First-principles data

SiH3Cl(a) → SiH3(a) + Cl(a) on CoSi2(110)-Co/Si; harmonic transition-state theory on r2SCAN+rVV10//rev-vdW-DF2 (remark: the same calculation in rev-vdW-DF2 missed its lab check on barriers; it probably has a faster way to split); log10 of the forward rate constant in s⁻¹ at 200 °C 8.3; log10 of the forward rate constant in s⁻¹ at 300 °C 9.1; log10 of the forward rate constant in s⁻¹ at 400 °C 9.6; common logarithm of the rate constant of the back reaction in s⁻¹ per site, at 300 °C and unit coverages 0.0; log10 of the reactive sticking probability at 300 °C -2.2
Pt(111) (clean surface), tricarbonyl(trimethylenemethane)ruthenium adsorbed on a full inhibitor layer of trimethoxy(propyl)silane (bound by Si(nPr)(OMe)3 → SiC6H15O3* + ½ H2; 1.8 per nm²), lateral cell area: 1.67 nm²; optB88-vdW//r2SCAN+rVV10 (remark: not checked against measurements); ΔE_ads for the molecularly adsorbed state (negative = stable) -0.71 eV
zinc blende Al0.83Sc0.17N doped with 12.5% La on the cation sites, zero stress, one Al34Sc8La6N48 special quasirandom structure (SQS); r2SCAN+rVV10 (remark: not checked against measurements); a-axis lattice constant 4.590 angstrom
Si0.5Ge0.5(100)-(2×1), with one H on each dimer atom, O atom (in C7H7O; bonded to C, and to Si of the surface) of reacted benzaldehyde (turned into C7H7O (with H from the slab, on Si)), coverage 0.82 per nm²; HSE06 ΔSCF on r2SCAN+rVV10 geometries (remark: its lab check passed, but had no case like this; one random arrangement of the alloy; other products may be lower); E_B(O 1s) (adsorbate-free surface E_vac = 0, calibrated to one experimental line) 536.35 eV
c-boron phosphide, point defect Cr_i, BTE-RTA at 300 K, neutral defect density of 1e20 cm^-3; PBEsol (partly with r2SCAN force constants) + T-matrix and Boltzmann transport (remark: the same calculation in r2SCAN missed its lab check; from a small supercell, whose images affect the defect strongly); frequency up to which the spectral thermal conductivity integrates to 50% of κ_lat 3.2 THz; phonon mean free path ℓ at which the normalised accumulated κ is 50% 890 nm
PhSH adsorbed on amorphous SiO2 with 4.1 Si-CH3 per nm², coverage 0.69 per nm², intact; HSE06-D3//r2SCAN+rVV10 (remark: not checked against measurements; one small patch, and a learned potential made the glass); adsorption energy E_ads (negative = exothermic) -0.92 eV
atomic H adsorbed on aminated monoclinic HfO2(001), with 3.8 bridging NH2 and 3.8 bridging OH per nm², coverage of 0.95 nm⁻²; r2SCAN+rVV10 (remark: a self-trapped state could be lower; the gap nearly closes, so it's sensitive to the cell and method; the surface is metastable, as it has a lower form; a bond of the surface opens); Bader charge on the adsorbate (net, positive for electron loss) 0.45 e; ΔE_vac on adsorption -0.66 eV; unsigned net spin moment of the adsorbate by Hirshfeld population analysis 0.00 μ_B
2H-WSe2 (P63/mmc) substitutionally doped with arsenic to 3.2×10²⁰ cm⁻³ (1% of the selenium sites), bulk layered material, ordered neutral dopants, lattice constants fixed at pristine r2SCAN+rVV10 values, SOC neglected; TASK on r2SCAN+rVV10 geometries (remark: not checked against measurements); energy of the conduction valley at 0.25 of the way from K to H relative to the band edge (undoped host) 0.186 eV; change on doping in the energy of the conduction valley at 0.25 of the way from K to H relative to the band edge -0.002 eV; depth of the valence valley at K below the valence band edge (undoped host) 0.222 eV; change on doping in the depth of the valence valley at K below the valence band edge -0.015 eV
CHCHCHCHCHCH/Cu(111); rev-vdW-DF2; Bader charge on the adsorbate (net) -0.92 e; adsorption-induced work function shift Δφ for a surface area of 0.9 nm² per adsorbate -0.90 eV; highest unscaled harmonic adsorbate frequency ω_max 3020 cm^-1
titanium (Ti) (P63/mmc), N atoms randomly occupying interstitial sites, N_defects/N_sites = 3.1/100; PBEsol; density 4.76 g/cc; ΔV/V_0 vs. the defect-free crystal with equal site count (uncertainty ≥ 0.5 percentage points) 0.8 %
ligand redistribution TaI5(g) + Al(C2H5)3(g) → Ta(C2H5)I4(g) + Al(C2H5)2I(g); r2SCAN-D4//ωB97X-D3(BJ) (remark: not checked against measurements); singlet TS enthalpy relative to isolated reactants (T = 298 K) -22.6 kJ/mol
an O vacancy in amorphous In-Ga-Zn oxide (In:Ga:Zn = 1:3:2), mean over samples; HISS + transition-state theory with r2SCAN prefactors (remark: a learned potential made the glass; not checked against measurements); activation energy for defect diffusion (charge +2, 100–400 °C) 1.76 eV
amorphous Si3N4 with 4.3×10¹⁴ cm⁻² NH2 and 4.3×10¹⁴ cm⁻² NH, reaction N-H* + PH3 → N-PH2* + H2, in-plane cell area 1.16 nm², pressure of the gas 10 Pa; transition-state theory on ωB97M-V//r2SCAN+rVV10 (remark: r2SCAN+rVV10 missed its lab check on sticking probabilities; its edge-sharing tetrahedra may be unusually reactive; one patch of a glass that a learned potential made; the slab has a lower form); log10 of the net turnover frequency in s⁻¹ at 150 °C, neglecting competing reactions -25.4; log10 of the net turnover frequency in s⁻¹ at 250 °C, neglecting competing reactions -20.5; log10 of the net turnover frequency in s⁻¹ at 350 °C, neglecting competing reactions -17.1; log10 of the net turnover frequency in s⁻¹ at 450 °C, neglecting competing reactions -14.7
zinc-blende gallium phosphide, point defect Ga_i, charge +2, spin 1/2, about Td symmetry, nucleus: Ga with 4 P at 2.34 to 2.45 Å, 4.86 Å from the atom with the most spin, mean of 4 alike; HSE06 (remark: the isotropic part lacks core polarization); isotropic hyperfine parameter a(⁶⁹Ga) 175 MHz; Ga-69 dipolar hyperfine constant A_dip (A∥ = A_iso + 2A_dip) 17.7 MHz
SnS-structured monolayer GeSe, biaxially strained by +4%, initialized in a polar state and then relaxed; r2SCAN (remark: not checked against measurements); calculated bandgap energy 1.87 eV
amorphous InGaZnO4 with a low mass density of 4.75 g cm⁻³, O atom (bonded to 2 In and 1 Ga; 3.19 Å from the defect) at an O vacancy (charge 0; the missing O was bonded to 3 In and 1 Ga; nearest metals In at 1.6 Å, In at 2.2 Å, In at 2.5 Å, Ga at 2.6 Å and Zn at 3.4 Å); LAK on r2SCAN geometries (remark: such values missed their lab check; a learned potential made the glass); nuclear quadrupole coupling constant C_Q of ¹⁷O 4.47 MHz
gaseous BMe3(NMe3)⁺, doublet, cation of: trimethyl(trimethylamine)boron; ωB97X-D3(BJ); largest C–B–N bond angle 115 deg
isolated neutral Hf–Pt diatomic system, different orbitals for different spins, lowest state found; scalar-relativistic Hartree-Fock (remark: unlike r2SCAN's); net number of unpaired electrons at 2 Å 2
ruthenium (Ru) (P63/mmc), unsupported (0001) film with a thickness of 0.64 nm, made, 3-atomic-layer slab, ordered O adsorption on the top side at a coverage of 7.9 × 10¹⁴ atoms/cm²; RPBE on rescaled r2SCAN geometries (remark: not checked against measurements); surface binding energy per adsorbed O atom with respect to ½ O2 (negative if favourable, not ZPE-corrected) -2.24 eV
reaction Al(C2H5)* → Al* + C2H5* on Al-terminated γ-TiAl(110); RPBE//rev-vdW-DF2 (remark: this method puts whole depositions too far uphill); energy of reaction with all species adsorbed separately 1.11 eV
B2 nickel monoaluminide (Pm-3m), point defect Cu_Ni; RPBE (remark: not checked against measurements); Ω_rel 2.2 Å^3; slope of the defect formation energy versus biaxial strain in the (001) plane (tensile positive) -14 meV/%; slope of defect formation energy vs. axial tensile strain, uniaxial stress in the [100] direction -4 meV/%
F-decorated O vacancy near the interface of amorphous Al2O3 on amorphous InGaZnO4, z = 2.0 Å into amorphous Al2O3, with z = 0 at interface 2; r2SCAN (remark: one site in one model; a lower structure may be missing; not checked against measurements); passivation reaction energy at the midgap Fermi level of amorphous InGaZnO4, chemical potential set by F2 molecules (negative if exothermic) -3.71 eV; ΔE_pass for HF → passivated defect + 1/2 H2, E_F at midgap of a-InGaZnO4 (negative = exothermic) -0.90 eV
[LaCl(H2O)7]2+ cation in aqueous media, square antiprismatic, spin multiplicity 1; ωB97M-V/SMD//B3LYP-D4 with no outer waters; WBO(La–Cl) 0.58; min. La–O(aqua) Wiberg bond order (WBO) 0.24; maximum La–OH₂ Wiberg bond index 0.27
gas-phase dissociation SeMe(NHMe) → SeMe + NHMe; ωB97M-V//ωB97X-D3(BJ) (remark: not checked against measurements); BDE(0 K) 2.18 eV
cubic indium oxide, O_i-O_i complex, energetically preferred configuration in each charge state; DD-r2SCAN (remark: the pair may not be bound; not checked against measurements); algebraically smallest eigenvalue of P_ij, the elastic dipole tensor, in the +2 charge state with E_F at the valence-band edge (positive if the crystal expands) 15.2 eV; elastic dipole tensor, middle principal component, q = +2, E_F at VBM, positive if the defect expands the lattice 18.1 eV; largest principal value of the elastic dipole tensor in charge state +2 with the Fermi level at the VBM (positive for lattice expansion) 26.8 eV
gas-phase dissociation GeMe2F2⁺ → GeMe2F⁺ + F; ωB97M-V//ωB97X-D3(BJ) (remark: not checked against measurements); fragmentation energy at 0 K 2.16 eV
TiN(111), with a full layer of O in the places of the next N, after adsorbing 9.7 F per nm², lateral cell area of 0.93 nm²; r2SCAN+rVV10 (remark: a rebuilt layer, which a real surface needn't reach); avg. Bader partial charge, added F on 2 Ti -0.69 e; mean F-Ti bond length for added fluorine bonded to 2 Ti 1.985 angstrom
wurtzite zinc oxide (P63mc), point defect Ge_Zn, energetically preferred configuration in each charge state; DD-r2SCAN (remark: not checked against measurements); ΔV_rel (q = +2, E_F = E_V) 5.3 Å^3; relaxation volume at charge +2, Fermi level at the bottom of the conduction band 10.3 Å^3; biaxial strain coefficient of the formation energy ((001) plane, tensile strain positive) in charge state +2, Fermi energy at the valence-band maximum -82 meV/%; formation energy strain slope, uniaxial tension ∥ [100], q = +2, E_F − E_VBM = 0 -23 meV/%
amorphous InGaO_x (In/Ga = 1/2), O atom (bonded to 2 In and 2 Ga at 2.02 to 2.33 Å), melt-quench model no. 1, without defects; HSE06 on r2SCAN geometries (remark: such values missed their lab check; a learned potential made the glass; the sign means little, as η is near 1); nuclear quadrupole coupling constant C_Q of ¹⁷O -2.59 MHz
reaction Si3H8* → SiH3SiH2* + SiH3* on Si-terminated tetragonal MoSi2(112) precovered with 12.1 O per nm², simulation cell of 1.24 nm² in the surface plane; harmonic transition-state theory on rev-vdW-DF2 (remark: this method missed its lab check on clean surfaces' barriers; the layer has a lower arrangement that the search missed; the surface itself rearranges; may include a further rebuilding of the surface; a lower path, on which other bonds change too, may exist; only an estimate, as no saddle converged); log10(reaction probability per collision from the gas) at 300 °C, site blocking by the layer ignored -9.5
dissociation step BO(a) → B(a) + O(a) on Ni2Si(100) (δ phase, Ni termination, b < a < c); optB88-vdW//rev-vdW-DF2 (remark: the same calculation in rev-vdW-DF2 missed its lab check); energy barrier for the surface reaction from the adsorbed initial state 2.13 eV
gaseous RuHF5; r2SCAN-D4//PBE0-D3(BJ) (remark: a species has a lower, rearranged form); energy of the broken-symmetry singlet relative to the triplet 30.6 kJ/mol